DFT results

formula & symmetry & method & result \\
\hline
RbPaAs$_2$O$_6$ & R$\bar{3}$ & DFT (r2SCAN) & EFG V$_{zz}$ (Rb) -4.03 ×10²¹ V/m²; EFG asymmetry parameter η at the Rb site 0.00; absolute value of the nuclear quadrupole coupling constant of rubidium 13.0 MHz; highest NQR transition frequency for Rb 6.51 MHz; EFG V$_{zz}$ (Pa) 0.81 ×10²¹ V/m²; EFG asymmetry parameter η at the Pa site 0.00 \\
La$_4$GaSb & C2/c & DFT (r2SCAN) & absolute value of the nuclear quadrupole coupling constant of antimony 86.9 MHz; highest NQR transition frequency for Sb 26.1 MHz \\
Ag1 O4 Se1 & C2/c, monoclinic & DFT (r2SCAN) & EFG V$_{zz}$ (Ag) -3.09 ×10²¹ V/m²; EFG asymmetry parameter η at the Ag site 0.71; EFG V$_{zz}$ (Se) -0.85 ×10²¹ V/m²; EFG asymmetry parameter η at the Se site 0.05 \\
HfTi2C & Cmmm & DFT (r2SCAN) & heat of formation -0.50 eV/atom \\
La2Rh5B4 & Fmmm & DFT (r2SCAN) & bulk modulus K 186 GPa \\
NiPtBi$_4$ & P2/m & r²SCAN+rVV10 & bare plasma frequency ω$_{pl}$ 5.75 eV; root-mean-square Fermi velocity 8.18 ×10⁵ m/s; ρ·λ 12.8 ×10⁻¹⁶ Ω m²; plasma frequency along the direction where it is lowest 4.81 eV; Drude plasma energy (maximum over directions) 6.56 eV; ρλ product along the best axis 9.85 ×10⁻¹⁶ Ω m² \\
Ca$_8$GaAl$_2$ & C2/m & DFT (r2SCAN) & Ca 3d PDOS at E$_F$ (states/eV/Ca atom) 0.25; Ga 4s PDOS at E$_F$ (states/eV/Ga atom) 0.006; Ga 4p PDOS at E$_F$ (states/eV/Ga atom) 0.14; Al 3p PDOS at E$_F$ (states/eV/Al atom) 0.14 \\
SrCaGe & P$\bar{6}$2m & DFT (r2SCAN) & calculated E$_g$ 0.06 eV \\
Rb$_2$PrHoO$_4$ & P2/m & DFT (r2SCAN) & VB1–VB2 splitting 0.00 eV \\
PdGaSb & P4$_2$/mmc & DFT (r2SCAN) & density of states at the Fermi energy 0.37 per eV per atom \\
MgAgZn & P$\bar{6}$m2 & DFT (r2SCAN) & λ$_{dip}$ (reflectance) 610 nm; reflectance at the local minimum of the reflection spectrum 65 % \\
Sr$_2$Pd$_2$Ga$_3$ & C2/m & DFT (r2SCAN) & C11 84.5 GPa; C12 32.7 GPa; C13 20.7 GPa; C22 90.3 GPa; C23 45.3 GPa; C33 79.7 GPa \\
MgTaN$_2$ & I4$_1$/amd & DFT (r2SCAN) & λ$_{dip}$ (reflectance) 480 nm; reflectance at the local minimum of the reflection spectrum 17 % \\
Sr$_2$CaGaO & P4/mmm & r²SCAN+rVV10 & real part of the relative permittivity at 633 nm 4.5; optical dielectric constant (imaginary part, 633 nm) 9.8 \\
La2Rh3PdGe4 & P-4m2 & DFT (r2SCAN) & bare intraband plasma frequency ħω_p 3.93 eV; minimum unscreened ħω_p over polarizations 2.49 eV; lowest plasmon energy 12.80 eV; Q$_{LSP}$ (−ε′/ε″) at 633 nm 0.31; opaque-surface solar absorptance α$_{sol}$ 41 %; luminous transmittance of a 10 nm thick film 40 % \\
YRh$_3$H$_6$ & R32 & DFT (r2SCAN) & Y 4d orbital occupancy per atom 1.9; Y 4d-band center vs. E$_F$ (occupied states) -3.87 eV; Rh 4d orbital occupancy per atom 8.4; Rh 4d-band center vs. E$_F$ (occupied states) -2.40 eV; H 1s orbital occupancy per atom 1.1; H 1s-band center vs. E$_F$ (occupied states) -6.75 eV \\
Ba$_2$Ti$_2$O$_5$ & Pmmm & r²SCAN+U & magnetization 0.048 T; Fermi-level spin polarization 53 % \\
Ni$_6$AsTe$_2$ & I4mm & DFT (r2SCAN) & Ni–As nearest-neighbor distance 2.45 Å; nearest-neighbour Ni–Ni distance 2.46 Å; Ni–Te nearest-neighbor distance 2.48 Å \\
Cu$_3$Cr$_4$S$_8$ & R3m & DFT (r2SCAN) & density of states at the Fermi energy 0.35 per eV per atom \\
W2Ir9Pt & P4/mmm & DFT (r2SCAN) & calculated E$_g$ 0.00 eV \\
RhZn$_{13}$ & C2/m & DFT (r2SCAN) & nearest-neighbour Zn–Zn distance 2.49 Å; Rh–Zn nearest-neighbor distance 2.54 Å \\
Rb$_3$NiO$_2$ & P4$_2$/mnm & r²SCAN+rVV10 & in-plane electron effective mass m*$_{ab}$ 3.1 m_e; m$_e$*[001] 6.6 m_e \\
C$_{18}$H$_{48}$Ge$_5$ & R3 & r²SCAN+rVV10 & Ge 4s orbital occupancy per atom 1.1; band center ε_4s − E$_{VBM}$ of occupied Ge states -7.59 eV; Ge 4p orbital occupancy per atom 2.3; C 2p orbital occupancy per atom 3.5; band center ε_2p − E$_{VBM}$ of occupied C states -4.00 eV; H 1s orbital occupancy per atom 0.7 \\
VAgSb & P4/nmm & DFT (r2SCAN) & Sb 5p orbital occupancy per atom 3.5; Sb 5p-band center vs. E$_F$ (occupied states) -3.57 eV \\